DFT results

At the DFT (PBE) level, TiNbCSi (space group R3m) shows a density of states within about 0.2 eV of the Fermi energy of 0.589 states/eV per atom and an average v_F of 4.221 10⁵ m/s. According to DFT (PBEsol), BaSrSbCl (space group P4/mmm, no. 123) (with the lattice vectors of BaSrAsCl) has a density of states within about 0.2 eV of the Fermi energy of 0.134 states/eV per atom, a G_H of 20.89 GPa, a Young's modulus (Voigt–Reuss–Hill average) of 54.90 GPa, a C11 of 73.83 GPa, a C12 of 54.81 GPa and a C13 of 10.48 GPa. According to DFT (r2SCAN), Sr2NbTiO6 (space group P4/mmm, no. 123) ((001) plane strained biaxially by +3%) has a density of states within about 0.2 eV of the Fermi energy of 0.227 states/eV per atom, a strain-induced change in total energy of 26.87 meV/atom and a mean in-plane stress σ_∥ (positive = tensile) of 10.57 GPa. At the DFT (PBE) level, ordered Hf0.75Zr0.25N (space group Cmmm, no. 65) shows a density of states within about 0.2 eV of the Fermi energy of 0.326 states/eV per atom. At the DFT (r2SCAN) level, B82 Ni2In (remark: doubtful) shows a density of states within about 0.2 eV of the Fermi energy of 0.589 states/eV per atom. At the DFT (PBEsol) level, TiFeO3 (space group Cmcm, no. 63) shows a density of states within about 0.2 eV of the Fermi energy of 0.449 states/eV per atom, a spin polarization near the Fermi level of -99.61 % and a maximum site-projected spin moment of 3.616 μB. In the lab, TiFeO3 (R-3) shows an ordered moment of 4 μB (for Fe, approximate, neutron diffraction). At the DFT (PBEsol) level, HgAlO2 (space group R-3m, no. 166) (at 8 GPa) shows a density of states within about 0.2 eV of the Fermi energy of 0.329 states/eV per atom and an average v_F of 3.955 10⁵ m/s. According to PBEsol+D3, rock-salt InP has a density of states within about 0.2 eV of the Fermi energy of 0.505 states/eV per atom and an average v_F of 7.643 10⁵ m/s. According to DFT (PBEsol), ZrSi (space group Cmmm) has a density of states within about 0.2 eV of the Fermi energy of 0.445 states/eV per atom and an average v_F of 5.220 10⁵ m/s. At the AM05+U level, Tl-1201 (Sr2CuTlO5) (space group P4/mmm, no. 123) (remark: doubtful) shows a density of states within about 0.2 eV of the Fermi energy of 0.346 states/eV per atom. At the DFT (PBEsol) level, CoNiGe2 (space group Pmc21, no. 26) ((100) plane strained biaxially by +2%) shows a density of states within about 0.2 eV of the Fermi energy of 0.440 states/eV per atom, a strain-induced change in total energy of 4.014 meV/atom and a mean in-plane stress σ_∥ (positive = tensile) of 2.004 GPa. At the MS2 level, TiZrS2Se2 (space group P-3m1) (remark: doubtful) shows a density of states within about 0.2 eV of the Fermi energy of 0.171 states/eV per atom. According to DFT (r2SCAN), ordered TiTa0.5Nb0.5N2 (space group R3m, no. 160) (+1.6% biaxial (0001) strain at constant perpendicular cell length) has a density of states within about 0.2 eV of the Fermi energy of 0.438 states/eV per atom, a strain-induced change in total energy of 10.13 meV/atom and a mean in-plane stress σ_∥ (positive = tensile) of 10.07 GPa. At the DFT-LDA level, Ag3Cu3Sn2 (space group Pm, no. 6) (+2.4% biaxial (001) strain at constant perpendicular cell length) shows a density of states within about 0.2 eV of the Fermi energy of 0.254 states/eV per atom. At the AM05 level, V3Sb2Se3 (space group P-62m, no. 189) shows a density of states within about 0.2 eV of the Fermi energy of 0.831 states/eV per atom, a spin polarization near the Fermi level of 49.01 % and a maximum site-projected spin moment of 1.069 μB. At the DFT (PBE) level, Pd3NiGe4 (space group Pm, no. 6) shows a density of states within about 0.2 eV of the Fermi energy of 0.315 states/eV per atom. According to DFT-LDA, a nanosheet of CuO (+1.2% in-plane uniaxial strain perpendicular to the shortest lattice vector) has a density of states within about 0.2 eV of the Fermi energy of 0.453 states/eV per atom and a uniaxial stress (tension positive) of 1.032 N/m. At the DFT (PBE) level, CoPdGe2 (space group Pmn21, no. 31) shows a density of states within about 0.2 eV of the Fermi energy of 0.369 states/eV per atom. At the DFT-LDA level, TaWSi4 (space group Cmmm, no. 65) ([001] axis strained by -2.25%, remaining dimensions unchanged) shows a density of states within about 0.2 eV of the Fermi energy of 0.238 states/eV per atom. According to DFT (r2SCAN), Mn3CoSi4 (space group R3, no. 146) has a density of states within about 0.2 eV of the Fermi energy of 0.438 states/eV per atom, a spin polarization near the Fermi level of -42.19 % and a maximum site-projected spin moment of 2.339 μB. At the DFT-LDA level, LaAgPbSb (space group P4/nmm, no. 129) ((110) plane strained biaxially by +3%) shows a density of states within about 0.2 eV of the Fermi energy of 0.517 states/eV per atom, a strain-induced change in total energy of 15.41 meV/atom and a mean in-plane stress σ_∥ (positive = tensile) of 3.057 GPa. According to DFT (PBEsol), ZrMoN2 (space group P-6m2) has a density of states within about 0.2 eV of the Fermi energy of 0.431 states/eV per atom and an average v_F of 4.551 10⁵ m/s. According to PBE+D3(BJ), Ag2Ga2SSe3 (space group P3m1) has a density of states within about 0.2 eV of the Fermi energy of 0.667 states/eV per atom. According to DFT (PBEsol), FePt2Ni (space group P4/mmm, no. 123) (at 1.5 GPa) has a density of states within about 0.2 eV of the Fermi energy of 0.829 states/eV per atom, an average v_F of 3.454 10⁵ m/s, a spin polarization near the Fermi level of -53.92 % and a maximum site-projected spin moment of 3.200 μB.